compound; space group; functional; average volume per atom [Å³/atom]
ordered Cd0.375Hg0.125Zn0.5S; #160; PET-OMat-S (machine-learned potential); 23.2
IrTi2WO8; #35; GGA-PBEsol; 10.7